Simulation summary

At the DFT (r2SCAN) level, the (111) surface of LaNiPdP2 (space group P4/nmm) (no spin) shows a surface energy of 1.07 J/m2.
At the DFT (r2SCAN) level, LiVMoO6(11-1) surface (space group P-1) shows a surface energy of 0.42 J/m2.
At the DFT (r2SCAN) level, Y3Pd(031) surface (space group Pnma) shows a surface energy of 1.07 J/m2.
At the r²SCAN+rVV10 level, In3GaN4(110) surface (space group Pmn21) shows a surface energy of 1.80 J/m2.